Calculated properties

When rhombohedral Ti3HfCN3 (R3m, No. 160) (+4.5% isotropic strain within the (0001) plane) is calculated with GFN1-xTB (tight binding), the volume is 10.2 Å³/atom. When tetragonal SrCaHf2O6 (I-42m, No. 121) is calculated with PBE, the volume is 13.5 Å³/atom. When monoclinic ZrCS (C2/m, No. 12) (+1% isotropic strain within the (001) plane) is calculated with PBE, the volume is 15.3 Å³/atom. We ran rev-vdW-DF2 on monoclinic MnPTe3 (C2/m, No. 12) (-1% isotropic strain within the (001) plane) and found that its volume is 25.9 Å³/atom.